compound & system & method & remark & binding energy (positive if bound) relative to interstitial H 4.6 Å into the amorphous Al2O3 (Fermi level at mid-gap of 4H-SiC) [eV] & binding energy (positive if bound) relative to interstitial H 4.6 Å into the amorphous Al2O3 (Fermi level at the CBM of 4H-SiC) [eV] \\
\hline
V_O+H near the 4H-SiC(0001)/Al$_{2}$O$_{3}$ interface & 0.8 Å from interface 1 on the amorphous Al$_{2}$O$_{3}$ side, Si-face (0001) 4H-SiC/Al$_{2}$O$_{3}$ interface & hybrid DFT (HSE06) & one site in one model; includes a wider rearrangement of the stack; involves a charge that breaks a bond of the interface's own; not checked against measurements & -0.03 & -2.53 \\